DFT results

| Compound | Space group | System | Functional | Remark | Result |
|---|---|---|---|---|---|
| CHCHCHCC adsorbed on Ni/Si-terminated NiSi(111) precovered with 13.0 Si per nm² | - | 1.16 nm² cell | optB88-vdW//rev-vdW-DF2 | the same calculation in rev-vdW-DF2 missed its lab check on clean surfaces | formation energy (against CH4(g) and H2(g)) 6.39 eV; change in adsorption energy from the clean surface (positive if weaker) 0.39 eV |
| clean TiN(100) | - | ordered monolayer of the phosphonic acid C6H7O3P (R-PO(OH)2 → RPO3H* + ½ H2, R = phenyl), 3.2 molecules per nm², 2 per cell | optB88-vdW on rev-vdW-DF2 geometries | this kind of calculation missed its lab check; such changes were mostly too negative; noisy by about 0.05 eV | change in work function on coating -0.23 eV |
| β-carborundum | - | N–vacancy pair moving on the Si sublattice, path: the lowest for long-range travel, charge -1 | DFT (PBEsol) | not checked against measurements | migration barrier 5.55 eV |
| V_O with added N near the a-SiO2/a-InGaZnO4 interface | - | 3.3 Å into the amorphous InGaZnO4 from interface 1 | HSE06 hybrid DFT | one site in one model; includes a wider rearrangement of the stack; a lower structure may be missing; the passivant doesn't stay bonded at the defect; an unsure charge correction; its depth differs with its charge; not checked against measurements | binding energy (positive if bound) relative to a free N atom (Fermi level at the VBM of amorphous InGaZnO4) 6.49 eV; binding energy (positive if bound) relative to a free N atom (Fermi level at mid-gap of amorphous InGaZnO4) 3.87 eV |
| β-trisilicon tetranitride | - | complex of O in an interstitial position and an Al-on-Si substitution, in its lowest form at each charge | DD-r²SCAN | not checked against measurements | relaxation volume (charge 0) 6.7 Å³ |
| splitting of chemisorbed SiHCl2 into adsorbed SiHCl and a chlorine adatom on Si-terminated MoSi2(112) with the tetragonal structure | - | - | rev-vdW-DF2 | this method missed its lab check; no saddle, as the path falls straight to the products | energy of the proposed path's top above the adsorbed reactant 0.12 eV |
| alpha-aluminum(III) oxide | R-3c, rhombohedral | O vacancy defect, charge 0, atom: O with 4 Al at 1.86 to 1.96 Å, 2.5 Å from the defect | r2SCAN meta-GGA | the vacancy's electrons may be shared out unevenly | Bader charge of O (ground state) -1.70 e; change in the Bader charge of O (from the perfect crystal) -0.03 e |
| gaseous SiH2(C2H4) | - | name: (ethylene)dihydridosilicon | ωB97M-V without VV10//ωB97X-D3(BJ) | - | dipole moment 0.01 D |
| organosilicate glass (SiCOH) with CH2 as a quarter of its bridges (modelled as Si32C16O48H32) | - | reaction Si-O + HCl → Si-Cl + H-O of one molecule with one Si-O bond, at one 1.63 Å bond picked for a low product, with the attacked Si bonded to 3 O and 1 C, and the leaving O to 2 Si at an angle of 148° to the bond | r²SCAN on r²SCAN+rVV10 geometries | not checked against measurements; the glass is a bond-switching model | energy of the molecule beside the bond before it reacts (relative to the free gas and the empty glass) 0.09 eV |
| fluorinated monoclinic ZrO2(-111), with 18.0 F per nm² | - | etch step *ZrF4 + HF(g) → *ZrF4-F + H (on 1 O) (HF splitting its H-F bond), at a site with one Zr that starts bonded to O at 1.97, O at 1.99, O at 2.24, F at 2.02, F at 2.07, F at 2.16 and F at 2.36 Å, 1.33 nm² cell | r²SCAN+rVV10 | not checked against measurements; the surface is metastable, as it has a lower form | activation barrier (from the adsorbed state) 1.16 eV; transition-state energy (relative to the separated reactants) 0.37 eV |
| gas-phase reaction Al(CH3CH(CH3)O)(CH3)2 + SiH3NHSiH3 → Al(N(SiH3)2)(CH3)2 + CH3CH(CH3)OH | - | second reactant: a molecular model of an imide bridge; surface modeled: silicon nitride | ωB97X-D3(BJ) | - | Al-N distance (new bond in the first product) 1.80 Å; Al-N Mayer bond order (new bond in the first product) 1.03; Hirshfeld charge on the Al in the first product 0.61 e; H-O distance (new bond in the second product) 0.96 Å; H-O Mayer bond order (new bond in the second product) 0.98 |
| clean AlAs(110) | - | band of the antisymmetric deformation of CH3 bonded to C (6 modes per cell) at the reacting site after the step AsH2C(CH3)3(g) → AsHC(CH3)3* + H* (at two bonded surface atoms (bare Al and bare As)), 1.4 nm² cell | DFT (PBEsol) | not checked against measurements; the product may have lower forms; rough, from few k-points | infrared intensity (per cell, summed over both in-plane directions) 30 km/mol |
| bare Ru(0001) | - | reaction Ru(C6H6)(chd) → Ru(chd)* + C6H6* (Ru(C6H6)(chd) = (benzene)(1,3-cyclohexadiene)ruthenium) at a full inhibitor layer of acetic acid (bound by AcOH → C2H3O2* + ½ H2; 7.6 per nm²), 1.57 nm² cell, gas at 10 Pa | transition-state theory on r²SCAN+rVV10 | not checked against measurements; a structure isn't fully relaxed; a surface atom is drawn up, over an unknown barrier; from a constrained structure, not a true saddle; the top may be a constrained point on the way into the layer; with estimated vibrations | log10 of the prefactor of the reaction from the adsorbed state in s⁻¹ (250 °C) 12.9; log10 of the rate constant of the reaction from the adsorbed state in s⁻¹ (250 °C) -44.9 |
| V_O near the interface of Al2O3 with cation-terminated In0.5Ga0.5As(001) | - | 5.8 Å into the amorphous Al2O3 from interface 2, the lower cation-terminated (001) face of In0.5Ga0.5As against Al2O3, at a site bonded to 3 Al, Fermi level at the VBM of In0.5Ga0.5As, against O2 molecules | r2SCAN meta-GGA | one site in one model; a nearby site is lower; a lower state of another sort isn't counted; not converged with the cell's size; a lower structure may be missing; not checked against measurements | formation energy (charge +2) 6.06 eV |
| MoPt2-type VNi2 | - | averaged over orientations, single crystal with fully diffuse surfaces | PBEsol + a Boltzmann size-effect model | not checked against measurements; its bulk resistivity comes from a calculation that missed its lab check | thin-film resistivity at 295 K (5 nm thick) 31.4 μΩ cm; thin-film resistivity at 295 K (10 nm thick) 25.7 μΩ cm; thin-film resistivity at 295 K (20 nm thick) 22.8 μΩ cm; thin-film resistivity at 295 K (50 nm thick) 21.1 μΩ cm |
| the reaction CH2C(C)NH2* → CHC(C)NH2* + H* on Co(0001) | - | - | rev-vdW-DF2 | not checked against measurements | reaction energy (each species adsorbed separately) -0.10 eV |
| otherwise hydrogen-terminated Si(001) 2x1 surface with non-rebonded SB-type steps | - | reaction SiH3* + H* → SiH2* + H2(g) (elimination from an adsorbed fragment; the group's H leaves with the other site's H) at two neighbouring atoms of a step's edge (Si-SiH3 and Si-H), 4.73 nm² cell | transition-state theory on r²SCAN+rVV10 | not checked against measurements | log10 of the rate constant of crossing the barrier in s⁻¹ (400 °C) -6.0; log10 of the rate constant of crossing the barrier in s⁻¹ (600 °C) -1.6; log10 of the rate constant of crossing the barrier in s⁻¹ (800 °C) 1.2; log10 of the rate constant of crossing the barrier in s⁻¹ (1000 °C) 3.1 |
| reaction Rh(EtCp)(chd)* → Rh(EtCp)* + chd* on Rh(211) | - | chd: 1,3-cyclohexadiene | r²SCAN+rVV10//rev-vdW-DF2 | the same calculation in rev-vdW-DF2 missed its lab check; DFT didn't follow the whole path; the slab's lower magnetic state isn't used | activation barrier from the adsorbed reactant 0.15 eV; energy of the transition state relative to the gas-phase reactant -4.09 eV |
| pristine NiAl(110) | - | F atom (bonded to 2 Al of the surface) of reacted WF6 (split into F5W (on Al and Ni) and F (on Al)), coverage 1.08 per nm² | r²SCAN+rVV10 | other products may be lower | shortest bond length F-Al (to the surface) 1.82 Å; longest bond length F-Al (to the surface) 1.93 Å; height above the adsorbate-free surface's top heavy atom 1.5 Å |
| aqueous cleavage of the Si-O bond of Si(OH)2-O in the ring Si(OH)2O(SiH2O)4 (a cluster model of SiO2) by acid hydrolysis with H3O⁺ | - | 3 further explicit waters, etchant at 1 mol/L, associative path | PBE0-D3(BJ)/SMD//B3LYP-D4 | this method missed its lab check; probably too high, as the hydronium must stay beside the bond | Gibbs energy of the product complex relative to the separated reactants (25 °C) 44.9 kJ/mol |
| a-InGaZnO4 obtained at a quenching rate of 270 K ps⁻¹ | - | O atom (neighbours Ga at 1.84 Å (which has 4 O), Zn at 2.00 Å (4 O), In at 2.11 Å (5 O)), defect-free, quenched sample 1, 1 eV broadening, energy scale calibrated to ZnO's measured peak | r²SCAN with a full core hole | such values missed their lab check; a learned potential made the glass | onset of the O K-edge absorption (where the cross-section reaches 0.25 Mb) 531.75 eV; centroid of the O K-edge absorption (over 528 to 548 eV) 538.60 eV; peak energy of the O K-edge absorption (1st of 3 peaks) 535.0 eV; peak energy of the O K-edge absorption (2nd of 3 peaks) 537.4 eV; peak energy of the O K-edge absorption (3rd of 3 peaks) 545.1 eV |
| methylated amorphous SiO2 with 2.8 Si-CH3/nm² and 1.4 OH/nm² (model of SiOCH) | - | reaction O-H* + SiMe(NMe2)3 → O-SiMe(NMe2)2* + HNMe2 (SiMe(NMe2)3 = tris(dimethylamino)(methyl)silane), 1.45 nm² cell | r²SCAN+rVV10 | not checked against measurements; one patch of a glass that a learned potential made; the slab may have a lower form | reaction energy (from the separated reactants to the adsorbed products) -1.54 eV; reaction energy (from the separated reactants to the separated products) -1.15 eV; desorption energy of the gaseous product 0.38 eV |
| aqueous-phase attack of the OH⁻ ion that cleaves the Si–N bond of Si(NHSiH3)2(OH)-NHSiH3 (a cluster representing silicon nitride) | - | 3 further explicit waters, etchant at 1 mol/L, associative path | ωB97M-V/C-PCM//B3LYP-D4 | this method missed its lab check | Gibbs energy of the reactant complex relative to the separated reactants (25 °C) -11.5 kJ/mol; Gibbs energy of the first transition state relative to the separated reactants (Si-O forms, 25 °C) 43.2 kJ/mol; Gibbs energy of the first intermediate relative to the separated reactants (adduct, 25 °C) 17.8 kJ/mol; Gibbs energy of the second transition state relative to the separated reactants (H transfer, 25 °C) 48.0 kJ/mol; Gibbs energy of the second intermediate relative to the separated reactants (adduct, 25 °C) 47.8 kJ/mol; Gibbs energy of the product complex relative to the separated reactants (25 °C) -35.4 kJ/mol |
| AlMe2Cl adsorbed on bare α-MoO3(010) | - | coverage 0.77 per nm², intact | r²SCAN+rVV10 | not checked against measurements; the gap nearly closes, so it's sensitive to the cell and method; counts from the monomer, though the vapour can be largely dimers; at best metastable, as a reacted form is lower in r2SCAN+rVV10 | adsorption energy (negative if bound) -0.91 eV |